First-principles data

r2SCAN+rVV10 predicts that Im-3m Na(111) on I41/amd LuVO4(110) (remark: this method failed a lab check: work of separation) has a separation work of 0.918 J m⁻².
r2SCAN+rVV10 predicts that tetragonal Cu₂ZnGeSe₄ (001)/cubic MgSe (100) has a separation work of 0.768 J m⁻², a closest atomic contact across the interface of 2.54 Å and a dipole potential step across the interface of 0.407 eV.
r2SCAN+rVV10 predicts that Fdd2 PtF4(110) on F-43m AlAs(110) has a separation work of 4.19 J m⁻², a closest atomic contact across the interface of 1.66 Å and a dipole potential step across the interface of 2.84 eV.
r2SCAN+rVV10 predicts that cubic Mg₃NF₃ (100)/cubic SrTiO₃ (100) has a separation work of 1.41 J m⁻², a closest atomic contact across the interface of 1.99 Å and a dipole potential step across the interface of -1.09 eV.